Computed values

formula; symmetry; case; method; remark; result
cubic Nb15MoCo16Ge12Si4; No. 217; -; DFT-r2SCAN; -; net magnetic moment μ 0.00 μ_B/atom
Mo6Os; C2/m; -; DFT-r2SCAN; -; compression modulus 287 GPa
tetragonal Be2SeS; No. 122; -; evGW0; -; calculated bandgap 4.61 eV
BaY4Sn4Se; Pmmn; no spin; r²SCAN+rVV10; -; E_form -1.16 eV/atom
orthorhombic NiTh2N3; No. 71; -; DFT-HSE06; -; calculated bandgap 0.00 eV
triclinic Li2FeW3O12; No. 2; -; r²SCAN+U; -; calculated bandgap 0.43 eV
tetragonal Ga4Sb3As; No. 121; substitutional magnesium impurity at the gallium site (Mg_Ga); a hydrogen-like model (on r²SCAN+rVV10's band mass); a hydrogen-like estimate; "distance of the deepest charge transition level from the closer band edge 0.02 eV; Mg acceptor binding energy measured from the VBM 0.02 eV"
orthorhombic Li2TaO3; No. 71; (001)-oriented surface; DFT-r2SCAN; -; surface energy per unit area 1.05 J m-2